Calculated properties

crystal & symmetry & case & method & remark & result \\
\hline
NiCoAs$_2$ & P$\bar{3}$m1, No. 164 & - & DFT (r2SCAN) & - & average DOS within approximately ±0.2 eV of the Fermi level 0.638 states/eV per atom; mean Fermi speed 4.520 10⁵ m/s \\
PdPtGeSi & Pmc2$_1$, No. 26 & +1.6% [001] uniaxial strain & revPBE & - & average DOS within approximately ±0.2 eV of the Fermi level 0.245 states/eV per atom \\
Sn$_2$GeSi & Pmm2, No. 25 & - & DFT (PBE) & doubtful & average DOS within approximately ±0.2 eV of the Fermi level 0.072 states/eV per atom \\
HfZrC2 & P4/mmm & - & DFT (r2SCAN) & - & average DOS within approximately ±0.2 eV of the Fermi level 0.120 states/eV per atom \\
V3Fe3Sn2 & P-6m2 & +3% uniaxial strain along [0001] & DFT (PBE) & - & average DOS within approximately ±0.2 eV of the Fermi level 0.829 states/eV per atom; spin polarisation near the Fermi level 8.78 %; maximum atom-resolved spin moment 2.133 Bohr magnetons; elastic strain energy 6.528 meV per atom; tension-positive uniaxial stress 5.029 GPa \\
LuRe2SiC & Cmcm & - & DFT (PBEsol) & - & average DOS within approximately ±0.2 eV of the Fermi level 0.432 states/eV per atom \\
Sc₂V₂PtCu & P4/mmm, no. 123 & at a pressure of 8 GPa & DFT (PBEsol) & - & average DOS within approximately ±0.2 eV of the Fermi level 0.884 states/eV per atom \\
Ta$_2$Si$_3$C$_5$ & R3m, No. 160 & - & DFT (PBEsol) & - & average DOS within approximately ±0.2 eV of the Fermi level 0.458 states/eV per atom \\
Mo$_2$Nb$_3$WC$_3$ & P3m1, No. 156 & - & revTPSS & - & average DOS within approximately ±0.2 eV of the Fermi level 0.371 states/eV per atom \\
AlB2-type MgB$_2$ & - & - & WC & - & average DOS within approximately ±0.2 eV of the Fermi level 0.233 states/eV per atom; mean Fermi speed 8.374 10⁵ m/s \\
Sr2SnPbO6 & P4/mmm & - & DFT-LDA & doubtful & average DOS within approximately ±0.2 eV of the Fermi level 0.072 states/eV per atom \\
MoNbS$_4$ & - & 2D form, under an in-plane biaxial strain of -2% & MS2 & - & average DOS within approximately ±0.2 eV of the Fermi level 0.480 states/eV per atom \\